First-principles data

| Formula | Space group | Method | PDOS(EF) of barium 5d orbitals per eV per atom of Ba | PDOS(EF) of aluminum 3p orbitals per eV per atom of Al | PDOS(EF) of germanium 4s orbitals per eV per atom of Ge | PDOS(EF) of germanium 4p orbitals per eV per atom of Ge |
|---|---|---|---|---|---|---|
| orthorhombic Ba₂AlGe₃ | Fmmm | r²SCAN | 0.52 | 0.35 | 0.12 | 0.29 |